Formula	System	Functional	Remark	Result
silanol-terminated SiO$_2$ (α-cristobalite, (101) face) with 4.9 single ≡Si–OH sites per nm²	C atom (in C10H18HfNO; bonded to 3 H and C; one of 2 alike) of the adsorbed product of the step O-Hf(C5H5)(NMe2)2* + iPrOH → O-Hf(C5H5)(NMe2)(OiPr)* + HNMe2 (earlier: HfCp(NMe2)3 binds at O-H and loses NMe2 as HNMe2), coverage 0.61 per nm²	r²SCAN ΔSCF on r²SCAN+rVV10 geometries	not checked against measurements; the product may have lower forms	core-level C 1s binding-energy shift relative to C bonded to 3 H and C in gaseous iPrOH, a mean over 2 such atoms -0.61 eV; initial-state part of the C 1s shift (relative to C bonded to 3 H and C in gaseous iPrOH, a mean over 2 such atoms) 0.40 eV; final-state (screening) part of the C 1s shift (relative to C bonded to 3 H and C in gaseous iPrOH, a mean over 2 such atoms) -1.01 eV
bare a-HfO$_2$ surface	C atom (in C5H7O2; bonded to O and 2 C; one of 2 alike) of reacted acetylacetone (enol) (split into C5H7O2 (on Hf) and H (on O)), coverage 0.84 per nm²	r²SCAN ΔSCF on r²SCAN+rVV10 geometries	not checked against measurements; one small patch, and a learned potential made the glass; other products may be lower; less sure, as electrons probably drifted into a level that the hole pulls down	C 1s core-level shift (CLS) vs. C bonded to O and 2 C in gas-phase Hacac (C–O 1.25 Å, C–C 1.43–1.50 Å) 0.15 eV; final-state (screening) part of the C 1s shift (relative to C bonded to O and 2 C in gaseous Hacac, C-O 1.25 Å, C-C 1.43 to 1.50 Å) -1.49 eV
β-Si$_3$N$_4$(0001) surface with 6.0 NH$_2$ and 6.0 NH groups per nm²	C atom (in C6H18N3Ti; bonded to 3 H and N; one of 6 alike) of the adsorbed product of the step N-H* + Ti(NMe2)4 → N-Ti(NMe2)3* + HNMe2, coverage 0.67 per nm²	HSE06 ΔSCF on r²SCAN+rVV10 geometries	not checked against measurements; the product may have lower forms	C 1s BE shift, ref. C bonded to 3 H and N in gaseous Ti(NMe2)4, averaged over 8 such atoms -0.90 eV
hydroxylated α-Al2O3(0001), with 15.3 bridging OH per nm²	C atom (bonded to H, O and 2 C; one of 3 alike) of intact adsorbed Al(OiPr)3, coverage 0.73 per nm²	HSE06 ΔSCF on r²SCAN+rVV10 geometries	not checked against measurements	core-level C 1s binding-energy shift (relative to C bonded to H, O and 2 C in gaseous Al(OiPr)3) -1.08 eV
pristine tantalum (110) substrate	C atom (in C2H4; bonded to 2 H and C, and to 2 Ta of the surface; one of 2 alike) of the adsorbed product of the step Et* → CH2=CH2* + H* (earlier: Et is adsorbed alone), coverage 0.81 per nm²	RPBE ΔSCF on r²SCAN+rVV10 geometries	not checked against measurements; the product may have lower forms	C 1s binding energy shift with respect to C bound to 3 H and another C in gaseous C$_2$H$_6$ (adsorbate-free surface's work function added) -1.90 eV
O-precovered Ru(0001) (0.25 ML, hcp sites, 2×2)	C atom (in C2H6N; bonded to 3 H and N; C-N 1.46 Å) of the adsorbed product of the step Hf(NMe2)4 → Hf(NMe2)3* + NMe2*, coverage 0.99 per nm²	r²SCAN ΔSCF on r²SCAN+rVV10 geometries	not checked against measurements; the product may have lower forms	core-level C 1s binding-energy shift (relative to C bonded to 3 H and N in gaseous Hf(NMe2)4, a mean over 8 such atoms, after adding the adsorbate-free surface's work function) -0.38 eV; initial-state part of the C 1s shift (relative to C bonded to 3 H and N in gaseous Hf(NMe2)4, a mean over 8 such atoms, after adding the adsorbate-free surface's work function) 2.27 eV; final-state (screening) part of the C 1s shift (relative to C bonded to 3 H and N in gaseous Hf(NMe2)4, a mean over 8 such atoms, after adding the adsorbate-free surface's work function) -2.65 eV
pristine copper (111) substrate	C atom (in CH3; bonded to 3 H, and to 3 Cu of the surface; one of 2 alike) of the adsorbed product of the step AlMe2* → AlMe* + Me* (earlier: AlMe3 monomer dissociates at its bond to Me), coverage 1.14 per nm²	RPBE ΔSCF on r²SCAN+rVV10 geometries	not checked against measurements; the product may have lower forms	ΔBE(C 1s) vs. C bonded to 3 H and Al in AlMe3(g) (adsorbate-free surface work function added) -1.04 eV
SiO$_2$/4H-SiC structure (polar faces) after nitridation	C atom (bonded to 4 Si at 1.81 to 1.90 Å; 2.6 Å from the defect's centre; 4.0 Å into the 4H-SiC from the interface at the Si face (0001) of 4H-SiC) at interstitial H (charge +1; 2.0 Å into the 4H-SiC from the interface at the Si face (0001) of 4H-SiC) in a stack	HSE06 ΔSCF	atoms' shifts narrowly missed their lab check; one small model of the interface	C 1s binding energy shift with respect to the average in the interior of defect-free 4H-SiC 0.50 eV
hydroxylated anatase TiO$_2$(001) at a terminal OH coverage of 4.7 nm⁻²	C atom (bonded to 3 H and N; 2.0 Å above the adsorbate-free surface's top heavy atom; one of 2 alike) of intact adsorbed HfCp(NMe2)3, coverage 0.78 per nm²	r²SCAN ΔSCF on r²SCAN+rVV10 geometries	not checked against measurements; the real surface's full reconstruction is left out; at best metastable, as a reacted form is lower	XPS C 1s chemical shift referenced to C bonded to 3 H and one N in gaseous tris(dimethylamido)cyclopentadienylhafnium -0.47 eV; C 1s XPS binding energy shift due to initial-state effects, relative to C attached to 3 H and N in HfCp(NMe2)3 precursor vapor 0.57 eV; C 1s binding energy shift due to final-state effects (reference: C attached to 3 H and one N in an isolated CpHf(NMe2)3 molecule) -1.04 eV
bare Al(111)	C atom (bonded to H and 2 C; one of 3 alike) of intact adsorbed pyridine, coverage 0.91 per nm²	RPBE ΔSCF on r²SCAN+rVV10 geometries	not checked against measurements; a charge-transfer final state, so the main line may lie higher	core-level C 1s binding-energy shift (relative to C bonded to H and 2 C in gaseous pyridine, a mean over 3 such atoms, after adding the adsorbate-free surface's work function) -1.76 eV
fluorinated wurtzite ZnO(10$\bar{1}$0) slab, 11.9 F per nm²	C atom (bonded to 3 H and Si; one of 3 alike) of intact adsorbed SiMe3(NMe2), coverage 0.75 per nm²	PBEsol ΔSCF on r²SCAN+rVV10 geometries	not checked against measurements; the surface is metastable, as it has a lower form; a bond of the surface opens	C 1s CLS (reference: C bonded to 3 H and 1 Si in gaseous TMSDMA) 0.87 eV
pristine RuAl(110)	C atom (in C2H5N; bonded to 3 H and N) of reacted Ta(NMe2)5 (split into C8H24N4Ta (on Al and Ru), C2H5N (on Al and Ru) and H (on Ru)), coverage 1.00 per nm²	PBEsol ΔSCF on r²SCAN+rVV10 geometries	not checked against measurements; other products may be lower	C 1s binding energy plus the adsorbate-free surface's work function, minus the 1s binding energy of C bonded to 3 H and N in gas-phase Ta(NMe2)5 -0.13 eV
amorphous InGaZnO4 with 6.9 OH per nm²	C atom (in C5HF6O2; bonded to 3 F and C; one of 2 alike) of reacted hexafluoroacetylacetone (enol) (split into C5HF6O2 (on Ga) and H (on O)), coverage 0.86 per nm²	HSE06 ΔSCF on r²SCAN+rVV10 geometries	not checked against measurements; one small patch, and a learned potential made the glass; the surface is metastable, as it has a lower form; other products may be lower; less sure, as electrons probably drifted into a level that the hole pulls down	ΔBE(C 1s) relative to the C bonded to 3 F and C in gaseous hfacH, average of 2 such atoms -1.31 eV
bare bixbyite In2O3(111)	C atom (bonded to 3 H and C; one of 2 alike) of intact adsorbed acetylacetone (enol), coverage 0.56 per nm²	PBEsol ΔSCF on r²SCAN+rVV10 geometries	not checked against measurements; at best metastable, as a reacted form is lower	ΔBE(C 1s) relative to the C bonded to 3 H and C in gaseous acacH, average of 2 such atoms -1.35 eV